[revPBE] ordered Hf0.5Ti0.5NF (space group P-4m2): E_form = -2.2 eV per atom
[PBEsol] YPt5 (space group P6/mmm): E_form = -0.7 eV per atom
[r2SCAN] AgInO2 (silver indium oxide) (space group P4/mmm) (remark: doubtful: it includes the strain energy of another functional's geometry): E_form = -0.7 eV per atom
[PBEsol] cubic potassium germanium triiodide: E_form = -0.9 eV per atom
[vdW-DF-C09] Bi3V3N8 (space group Pm) (remark: doubtful: it includes the strain energy of another functional's geometry): E_form = -0.3 eV per atom
[r2SCAN] ordered GaP0.5As0.5 (space group Cm) (remark: doubtful: it includes the strain energy of another functional's geometry): E_form = -0.5 eV per atom
[r2SCAN+D4] cinnabar mercuric telluride (space group P3_121) (remark: doubtful: it includes the strain energy of another functional's geometry): E_form = -0.1 eV per atom [measured: HgTe (F-43m): formation enthalpy = -33.9 kJ/mol (298 K)]
[LDA] PdPtNi6 (space group Pmm2) (remark: doubtful: it includes the strain energy of another functional's geometry): E_form = 0.0 eV per atom
[PBE+D3(BJ)] Cu2ZnSnO4 (space group P4mm): E_form = -0.8 eV per atom
[PBE+U] Gd2CoNi2Si6 (space group P2/m): E_form = -0.4 eV per atom
[rev-vdW-DF2] ordered CdS0.5Se0.25Te0.25 (space group P4mm): E_form = -0.5 eV per atom
[PBE+U] Sr5V2Cr3O14 (space group P1): E_form = -2.8 eV per atom
[PBEsol] Ta3VSe10 (space group Cm): E_form = -0.3 eV per atom
[PBE+D3] InGaAlAs3 (space group P3m1) (remark: doubtful: it includes the strain energy of another functional's geometry): E_form = -0.3 eV per atom
[PBEsol] RhNiAl2 (space group P4/mmm): E_form = -0.9 eV per atom
[rSCAN] AgCu2Sn (space group P-6m2) (remark: doubtful: it includes the strain energy of another functional's geometry): E_form = 0.2 eV per atom